Computed values

compound; case; theory; remark; lower limit of log10 of the uptake rate on Ru(0001) over that on nitrided HfO2 (150 °C); lower limit of log10 of the uptake rate on Ru(0001) over that on nitrided HfO2 (250 °C); lower limit of log10 of the uptake rate on Ru(0001) over that on nitrided HfO2 (350 °C); upper limit of log10 of the uptake rate on Ru(0001) over that on nitrided HfO2 (150 °C); upper limit of log10 of the uptake rate on Ru(0001) over that on nitrided HfO2 (250 °C); upper limit of log10 of the uptake rate on Ru(0001) over that on nitrided HfO2 (350 °C)
bare Ru(0001) versus aminated monoclinic HfO2(001), with 3.8 bridging NH2 and 3.8 bridging OH per nm²; initial uptake of tricarbonyl(trimethylenemethane)ruthenium with no inhibitor, precursor at 10 Pa; transition-state theory on rev-vdW-DF2//r2SCAN+rVV10 (no better than guessing on published processes); "this method missed its lab check on sticking probabilities; first steps on ideal surfaces, not a film's selectivity; the limits are for a further step that takes 1 s or no time; the slab has a lower form; this approach missed its lab check on selectivity; uptake on Ru(0001) may be too high; uptake on nitrided HfO2 may be too low"; 17.4; 14.8; 13.0; 19.1; 16.2; 14.1